Computed values

formula, case, method, remark, adsorption energy (negative if bound) [eV]
Hf(NEtMe)4 adsorbed on α-quartz SiO2(0001) with 9.7 geminal silanols per nm², "coverage 0.70 per nm², intact", HSE06-D3//r2SCAN+rVV10, "the same calculation in r2SCAN+rVV10 missed its lab check; at best metastable, as a reacted form is lower in r2SCAN+rVV10", -0.80